Simulation summary

compound, space group, case, theory, result
monoclinic HfSnS₃Se, "Pm, #6", -, rVV10, formation energy from the elements -0.97 eV per atom
cubic AlSe, "Fm3̄m, #225", using the InSe cell parameters, PBEsol+SOC, electronic density of states near the Fermi level (within about 0.2 eV) 0.567 states/eV per atom; average electron speed at the Fermi level 7.225 10⁵ m/s